Within r²SCAN, LiGe2As3 (space group #9) (temperature: 300, grain: 50) is found to have a lattice thermal conductivity along the most conductive direction at 300 K (BTE, r2SCAN) of 9.96 W/(m·K), an average LTC at 300 K excluding isotope scattering, from r2SCAN Boltzmann transport calculations of 8.95 W/(m·K), a 4ph scattering rate Γ_4ph normalised by the total rate for heat-carrying modes at 300 K (BTE with r2SCAN force constants) of 10 %, a thermal-conductivity-weighted median phonon mean free path at 300 K from r2SCAN BTE calculations of 137.7 nm, a κ_L along a at 300 K (BTE, r2SCAN) of 9.53 W/(m·K) and a lattice thermal conductivity along the b axis at 300 K (BTE, r2SCAN) of 7.84 W/(m·K). Within r²SCAN, AlAsO4 (space group P3121) is found to have a lattice thermal conductivity along the most conductive direction at 300 K (BTE, r2SCAN) of 7.00 W/(m·K), a thermal-conductivity-weighted median phonon mean free path at 300 K from r2SCAN BTE calculations of 33.0 nm, an average LTC at 300 K excluding isotope scattering, from r2SCAN Boltzmann transport calculations of 4.65 W/(m·K) and a 4ph scattering rate Γ_4ph normalised by the total rate for heat-carrying modes at 300 K (BTE with r2SCAN force constants) of 29 %. Within r²SCAN, Na2HgTiO4 (space group #13) (temperature: 300) is found to have a lattice thermal conductivity along the most conductive direction at 300 K (BTE, r2SCAN) of 4.27 W/(m·K), a smallest principal value of the lattice thermal conductivity tensor at 300 K from the Boltzmann transport equation with r²SCAN of 1.80 W/(m·K), a κ_L anisotropy (max/min) at 300 K from the r²SCAN phonon BTE of 2.37, an average LTC at 300 K excluding isotope scattering, from r2SCAN Boltzmann transport calculations of 2.87 W/(m·K), a mean phonon Γ/ω (r2SCAN, 300 K) of 3.6 % and a ratio of coherence conductivity κ_c to total lattice thermal conductivity κ_L at 300 K (BTE with the r2SCAN functional) of 16 %. Within r²SCAN, Mg2PbP2 (space group #164) (temperature: 300) is found to have a lattice thermal conductivity along the most conductive direction at 300 K (BTE, r2SCAN) of 1.95 W/(m·K), an average LTC at 300 K excluding isotope scattering, from r2SCAN Boltzmann transport calculations of 1.75 W/(m·K), a 4ph scattering rate Γ_4ph normalised by the total rate for heat-carrying modes at 300 K (BTE with r2SCAN force constants) of 26 % and a thermal-conductivity-weighted median phonon mean free path at 300 K from r2SCAN BTE calculations of 3.6 nm. Within r²SCAN, Ba2YTaO6 (space group I4/m) (temperature: 300) is found to have a lattice thermal conductivity along the most conductive direction at 300 K (BTE, r2SCAN) of 1.86 W/(m·K), an average LTC at 300 K excluding isotope scattering, from r2SCAN Boltzmann transport calculations of 1.73 W/(m·K), a 4ph scattering rate Γ_4ph normalised by the total rate for heat-carrying modes at 300 K (BTE with r2SCAN force constants) of 17 % and a thermal-conductivity-weighted median phonon mean free path at 300 K from r2SCAN BTE calculations of 1.5 nm. Si3P2 (space group #12) (temperature: 300) was studied in r²SCAN, where its lattice thermal conductivity along the most conductive direction at 300 K (BTE, r2SCAN) equals 76.05 W/(m·K), its lowest directional κ_L at 300 K (r2SCAN) equals 6.74 W/(m·K), its r2SCAN anisotropy ratio (max/min) of the lattice thermal conductivity κ_L at 300 K equals 11.3, its average LTC at 300 K excluding isotope scattering, from r2SCAN Boltzmann transport calculations equals 39.99 W/(m·K), its mean phonon Γ/ω (r2SCAN, 300 K) equals 0.4 % and its ratio of coherence conductivity κ_c to total lattice thermal conductivity κ_L at 300 K (BTE with the r2SCAN functional) equals 0.0 %. spinel MgRh2O4 (space group #227) (temperature: 300, grain: 20) was studied in r²SCAN, where its lattice thermal conductivity along the most conductive direction at 300 K (BTE, r2SCAN) equals 55.93 W/(m·K), its average LTC at 300 K excluding isotope scattering, from r2SCAN Boltzmann transport calculations equals 56.22 W/(m·K), its 4ph scattering rate Γ_4ph normalised by the total rate for heat-carrying modes at 300 K (BTE with r2SCAN force constants) equals 3 % and its thermal-conductivity-weighted median phonon mean free path at 300 K from r2SCAN BTE calculations equals 205.7 nm. Within r²SCAN, layered LiRhO2 (space group #166) (temperature: 300) is found to have a lattice thermal conductivity along the most conductive direction at 300 K (BTE, r2SCAN) of 8.80 W/(m·K), an average LTC at 300 K excluding isotope scattering, from r2SCAN Boltzmann transport calculations of 6.87 W/(m·K), a 4ph scattering rate Γ_4ph normalised by the total rate for heat-carrying modes at 300 K (BTE with r2SCAN force constants) of 31 % and a thermal-conductivity-weighted median phonon mean free path at 300 K from r2SCAN BTE calculations of 8.2 nm. MgZnB2O5 (space group P-1) (temperature: 300) was studied in r²SCAN, where its lattice thermal conductivity along the most conductive direction at 300 K (BTE, r2SCAN) equals 4.76 W/(m·K), its average LTC at 300 K excluding isotope scattering, from r2SCAN Boltzmann transport calculations equals 3.25 W/(m·K), its 4ph scattering rate Γ_4ph normalised by the total rate for heat-carrying modes at 300 K (BTE with r2SCAN force constants) equals 17 % and its thermal-conductivity-weighted median phonon mean free path at 300 K from r2SCAN BTE calculations equals 7.0 nm. Within r²SCAN, Na2UO4 (space group Pbam) (temperature: 300) is found to have a lattice thermal conductivity along the most conductive direction at 300 K (BTE, r2SCAN) of 7.89 W/(m·K), a lowest directional κ_L at 300 K (r2SCAN) of 2.21 W/(m·K), a r2SCAN anisotropy ratio (max/min) of the lattice thermal conductivity κ_L at 300 K of 3.6, an average LTC at 300 K excluding isotope scattering, from r2SCAN Boltzmann transport calculations of 4.13 W/(m·K), a mean phonon Γ/ω (r2SCAN, 300 K) of 3.5 % and a ratio of coherence conductivity κ_c to total lattice thermal conductivity κ_L at 300 K (BTE with the r2SCAN functional) of 7 %. Within r²SCAN, La2CuPaO6 (space group #194) (temperature: 300) is found to have a lattice thermal conductivity along the most conductive direction at 300 K (BTE, r2SCAN) of 8.57 W/(m·K), a lowest directional κ_L at 300 K (r2SCAN) of 6.21 W/(m·K), a r2SCAN anisotropy ratio (max/min) of the lattice thermal conductivity κ_L at 300 K of 1.4, an average LTC at 300 K excluding isotope scattering, from r2SCAN Boltzmann transport calculations of 7.81 W/(m·K), a mean phonon Γ/ω (r2SCAN, 300 K) of 2.2 % and a ratio of coherence conductivity κ_c to total lattice thermal conductivity κ_L at 300 K (BTE with the r2SCAN functional) of 5 %. Within r2SCAN+rVV10, CaI2 (space group #60) (temperature: 300) is found to have a lattice thermal conductivity along the most conductive direction at 300 K (BTE, r2SCAN) of 0.91 W/(m·K), a smallest principal value of the lattice thermal conductivity tensor at 300 K from the Boltzmann transport equation with r²SCAN of 0.80 W/(m·K), a κ_L anisotropy (max/min) at 300 K from the r²SCAN phonon BTE of 1.14, an average LTC at 300 K excluding isotope scattering, from r2SCAN Boltzmann transport calculations of 0.85 W/(m·K), a mean phonon Γ/ω (r2SCAN+vdW, 300 K) of 2.9 % and a coherence fraction κ_C/(κ_P + κ_C) at 300 K in vdW-corrected r2SCAN of 14 %. Na2LuScO4 (space group R-3m) (temperature: 300) was studied in r²SCAN, where its lattice thermal conductivity along the most conductive direction at 300 K (BTE, r2SCAN) equals 11.01 W/(m·K), its lowest directional κ_L at 300 K (r2SCAN) equals 3.15 W/(m·K), its r2SCAN anisotropy ratio (max/min) of the lattice thermal conductivity κ_L at 300 K equals 3.5, its average LTC at 300 K excluding isotope scattering, from r2SCAN Boltzmann transport calculations equals 8.39 W/(m·K), its mean relative phonon linewidth at 300 K (BTE, r2SCAN) equals 2.3 % and its thermal-conductivity-weighted median phonon mean free path at 300 K from r2SCAN BTE calculations equals 21.3 nm. Within r²SCAN, Na2Zn2O3 (space group #12) (temperature: 300) is found to have a lattice thermal conductivity along the most conductive direction at 300 K (BTE, r2SCAN) of 6.13 W/(m·K), a lowest directional κ_L at 300 K (r2SCAN) of 3.26 W/(m·K), a r2SCAN anisotropy ratio (max/min) of the lattice thermal conductivity κ_L at 300 K of 1.9, an average LTC at 300 K excluding isotope scattering, from r2SCAN Boltzmann transport calculations of 4.98 W/(m·K), a mean phonon Γ/ω (r2SCAN, 300 K) of 3.4 % and a 4ph scattering rate Γ_4ph normalised by the total rate for heat-carrying modes at 300 K (BTE with r2SCAN force constants) of 9 %. NaMgP (space group #129) (temperature: 300) was studied in r²SCAN, where its lattice thermal conductivity along the most conductive direction at 300 K (BTE, r2SCAN) equals 2.85 W/(m·K), its smallest principal value of the lattice thermal conductivity tensor at 300 K from the Boltzmann transport equation with r²SCAN equals 1.73 W/(m·K), its κ_L anisotropy (max/min) at 300 K from the r²SCAN phonon BTE equals 1.65, its average LTC at 300 K excluding isotope scattering, from r2SCAN Boltzmann transport calculations equals 2.51 W/(m·K), its mean relative phonon linewidth at 300 K (BTE, r2SCAN) equals 5.4 % and its thermal-conductivity-weighted median phonon mean free path at 300 K from r2SCAN BTE calculations equals 4.7 nm. Within r²SCAN, AlRhO3 (space group #194) (temperature: 300, grain: 20) is found to have a lattice thermal conductivity along the most conductive direction at 300 K (BTE, r2SCAN) of 102.85 W/(m·K), a smallest principal value of the lattice thermal conductivity tensor at 300 K from the Boltzmann transport equation with r²SCAN of 50.10 W/(m·K), a κ_L anisotropy (max/min) at 300 K from the r²SCAN phonon BTE of 2.05, an average LTC at 300 K excluding isotope scattering, from r2SCAN Boltzmann transport calculations of 85.36 W/(m·K), a mean relative phonon linewidth at 300 K (BTE, r2SCAN) of 0.5 % and a ratio of coherence conductivity κ_c to total lattice thermal conductivity κ_L at 300 K (BTE with the r2SCAN functional) of 0.0 %.